1. post-perovskite RhCaO$_3$: r2SCAN+DMFT at 600 K (remark: with mostly assumed scattering) paramagnetic DMFT electronic thermal conductivity at 600 K 2.9 W/m·K
2. VLuO$_3$ perovskite: r2SCAN+U volume per atom 11 Å³ per atom